Simulation summary

crystal; symmetry; system; theory; remark; formation energy with the Fermi level at midgap [eV]
RbBaScSi3O9; P21/c; Al on Si's site, site 4e at 0.25 0.75 0.82, in the growth that favours it most; r2SCAN with HSE06 band edges; further charges may be stable; 0.55
Al2 Se3; No. 9; Al on the Se site (Al_Se), site 4a at 0.15 0.25 0.89, in the growth that favours it most; r2SCAN+rVV10 with HSE06 band edges; further charges may be stable; 2.26
Ba4 O8 Rh1 Sb1; No. 65; Rh vacancy defect (Vac_Rh), in the growth that favours it most; r2SCAN with HSE06 band edges; further charges may be stable; 2.61
T-YTaO4; -; O self-interstitial (O_i), in the growth that favours it most; r2SCAN with HSE06 band edges; -; 1.66